Computed values

unimolecular rate theory on ωB97M-V//PBE0-D3(BJ) run on gaseous SiH2(CH3)2, 10 Pa in 100 Pa of N2 (remark: this method missed its lab check on main-group rates; faster routes may be missing) finished: lg(k/s⁻¹) at 100 °C, total for one-step unimolecular decomposition = -25.1, lg(k/s⁻¹) at 200 °C, total for one-step unimolecular decomposition = -16.9, lg(k/s⁻¹) at 300 °C, total for one-step unimolecular decomposition = -11.6, lg(k/s⁻¹) at 400 °C, total for one-step unimolecular decomposition = -7.8, temperature giving a total first-order rate constant of 0.01 s⁻¹ for one-step unimolecular decomposition = 645 °C
HISS run on interstitial H₂ in a-InGaZnO₄ (cooling rate 270 K/ps), Fermi level at the conduction band minimum, against H2 gas (remark: a learned potential made the glass; not checked against measurements) finished: σ(E_form) over void-adjacent sites (intact H₂, q = 0) = 0.10 eV
r2SCAN + SOC run on Ca2Pt2Cd (space group Immm), r2SCAN structure, axes a < b < c finished: specific Sharvin conductance, (111) plane = 0.507 ×10¹⁵ S/m²
binary-encounter-Bethe (BEB) theory on Hartree-Fock orbitals with an ωB97M-V threshold run on gaseous ZrCl2, name: zirconium dichloride (remark: not checked against measurements; its ionization threshold is unsure; Hartree-Fock's electronic state may differ from DFT's) finished: electron collisional ionisation rate coefficient in a Maxwellian plasma with kT_e = 2 eV = 6.2e-16 m³/s, electron collisional ionisation rate coefficient in a Maxwellian plasma with kT_e = 3 eV = 3.8e-15 m³/s, electron collisional ionisation rate coefficient in a Maxwellian plasma with kT_e = 5 eV = 2e-14 m³/s, electron collisional ionisation rate coefficient in a Maxwellian plasma with kT_e = 10 eV = 9e-14 m³/s
r²SCAN run on polar Pca2₁ Hf₀.₅Zr₀.₅O₂ with cation-site Nb and anion-site N fractions of 12.5% and 6.25% respectively, stress-free, one quasi-random Hf14Zr14Nb4O60N4 cell, uniform polarization reversal with oxygen crossing the cation planes, through Pbcm (remark: not checked against measurements) finished: polarisation switching barrier = 140.1 meV per formula unit, total energy change on polarization reversal with the dopant configuration frozen = 8.2 meV per formula unit, Ps along c (ΔP/2) = 68.2 μC/cm2
scalar-relativistic MP2 run on isolated neutral C–Au diatomic system, lowest electronic state found, relative to the separate atoms (remark: not checked against measurements) finished: two-body interaction energy at 0.2 Å separation = 7467.9 eV, two-body interaction energy at 0.25 Å separation = 4609.5 eV, two-body interaction energy at 0.3 Å separation = 3021.8 eV, two-body interaction energy at 0.35 Å separation = 2039.4 eV, two-body interaction energy at 0.4 Å separation = 1418.3 eV, two-body interaction energy at 0.45 Å separation = 1017.2 eV
rev-vdW-DF2//r2SCAN+rVV10 run on model SiOCH: methylated a-SiO₂, 2.8 Si-CH₃ nm⁻², 1.4 OH nm⁻², bis(ethylcyclopentadienyl)ruthenium adsorbed on a full inhibitor layer of (diethylamino)trimethylsilane (bound by SiMe3(NEt2) + H* → SiC3H9* + C4H11N; 0.7 per nm²), 1.45 nm² cell (remark: not checked against measurements; one patch of a glass that a learned potential made; the slab may have a lower form) finished: ΔE_ads for the molecularly adsorbed state (negative = stable) = -0.72 eV
HSE06 on r2SCAN geometries run on hexagonal GaN (space group P6₃mc, #186), wurtzite structure, in shear on (0001) along [1-100], other stresses relaxed (remark: on a coarse k-mesh that may miss the band edges) finished: bandgap at the r2SCAN peak stress = 1.93 eV
transition-state theory on r2SCAN+rVV10 (no better than guessing on published processes) run on bare Ru(0001) surface versus an amorphous Si₃N₄ surface with 4.3 NH₂ per nm² and 4.3 NH per nm², initial uptake of tetrakis(dimethylamido)titanium after the inhibitor bis(dimethylamino)dimethylsilane (100 Pa; a layer with a one-molecule gap in each cell wherever it stays), precursor at 10 Pa (remark: this method missed its lab check on sticking probabilities; first steps on ideal surfaces, not a film's selectivity; one patch of a glass that a learned potential made; the slab has a lower form; this approach missed its lab check on selectivity; uptake on Ru(0001) may be too high) finished: log10 of the ratio of the uptake rate on Ru(0001) to that on Si₃N₄ at 150 °C = 1.1, log10 of the ratio of the uptake rate on Ru(0001) to that on Si₃N₄ at 250 °C = 0.4, log10 of the ratio of the uptake rate on Ru(0001) to that on Si₃N₄ at 350 °C = -0.1
HSE run on O-deficient site (V_O) with added N close to the a-HfO₂/a-InGa₃Zn₂O₈ interface, 0.1 Å into the amorphous HfO2 from interface 2 (remark: one site in one model; the defect moves or rebonds away from this site; a lower structure may be missing; includes a wider rearrangement of the stack; not checked against measurements) finished: energy gain on capture of a free N atom (positive if bound) without change of the charge state +2 = 1.73 eV
transition-state theory on r2SCAN+rVV10 (no better than guessing on published processes) run on clean Mo(110) compared with amorphous SiO₂ with an OH density of 4.1 nm⁻², initial uptake of tricarbonyl(trimethylenemethane)ruthenium after the inhibitor (dimethylamino)trimethylsilane (100 Pa; a layer with a one-molecule gap in each cell wherever it stays), precursor at 10 Pa (remark: this method missed its lab check on sticking probabilities; first steps on ideal surfaces, not a film's selectivity; one patch of a glass that a learned potential made; the reference surface relaxed to a lower form; the slab has a lower form; this approach missed its lab check on selectivity; uptake on Mo(110) may be too high; uptake on SiO2 is rough) finished: log10 of the ratio of the uptake rate on Mo(110) to that on SiO₂ at 150 °C = 18.1
B2GP-PLYP-D3(BJ)//ωB97X-D3(BJ) run on dissociative attachment of a free electron to an isolated NiBr molecule producing Ni and Br⁻ (remark: not checked against measurements) finished: minimum energy thermochemically required for the reaction at 0 K = 0.15 eV
HISS run on O vacancy decorated with 2 F atoms near the amorphous Al₂O₃/amorphous InGaZn₄O₇ interface, 0.2 Å into the amorphous Al2O3 from interface 1 (remark: one site in one model; a metastable level in HSE06; the same calculation in HSE06 missed its lab check) finished: defect level (+2/+1) above EV of a-InGaZn₄O₇ = 1.13 eV, defect level (+1/0) above EV of a-InGaZn₄O₇ = 1.06 eV
r2SCAN molecular dynamics run on cubic SiC (space group F4̄3m, #216), PKA on the C sublattice, bonded to 4 Si, 184-atom cell at 0 K, kicked along [1 0.08 0.09], 55° from pointing at a bonded neighbour, on a line that passes 0.5 Å from the C atom 4.3 Å ahead finished: max. PKA displacement (E_PKA = 11.9 eV) = 1.43 Å, max. PKA displacement (E_PKA = 14.3 eV) = 1.98 Å, max. PKA displacement (E_PKA = 17.2 eV) = 2.30 Å, max. PKA displacement (E_PKA = 20.6 eV) = 2.67 Å, max. PKA displacement (E_PKA = 22.6 eV) = 4.94 Å, max. PKA displacement (E_PKA = 24.8 eV) = 4.24 Å
r2SCAN + Boltzmann transport with a constant relaxation time run on SrPd2Bi2 (space group P21/m), r2SCAN structure, axes b < a < c (remark: this method missed its lab check on Hall coefficients for a constant mean free path; without dispersion, so weakly bound layers or chains may lie too far apart; a component's sign depends on the scattering that is assumed; so anisotropic that a polycrystal's value can lie far from the mean) finished: low-field ordinary Hall constant at 295 K, averaged over field directions (positive if hole-like) = 3.84 ×10⁻¹⁰ m³/C
LAK on r2SCAN geometries run on amorphous GaZnO_x (Ga/Zn = 1/1), O atom (neighbours Ga at 1.86 Å (which has 3 O), Ga at 1.88 Å (4 O), Zn at 1.95 Å (4 O); 3.01 Å from the defect) at an O vacancy (charge +1; the missing O was bonded to 1 Ga and 2 Zn; nearest metals Ga at 1.6 Å, Zn at 1.8 Å, Zn at 2.3 Å, Ga at 3.1 Å and Ga at 3.5 Å) (remark: a learned potential made the glass; this form is never the stable one in HSE06) finished: s-orbital spin population in the atom's PAW sphere = 0.005 electrons, p spin population ρp inside the atom's PAW sphere = 0.088 electrons